Compound  System  Method  Remark  ε_vert(0 → +1) − E_VBM(orthorhombic HfO2) [eV]  E_relax after vertical transition (0 → +1) [eV]  Mass-weighted structural difference between the equilibrium geometries in charge states +1 and 0 [amu^½ Å]
interstitial H near the interface of orthorhombic HfO2(100) on amorphous SiO2  4.0 Å into the orthorhombic HfO2 from interface 2, bonded to 1 O at charge +1, bonded to 3 Hf at charge -1  DFT-HSE06  one site in one model; a metastable level; the H stays a proton, with its electrons on the stack's own atoms; this method missed its lab check; includes rebonding  3.89  1.33  3.8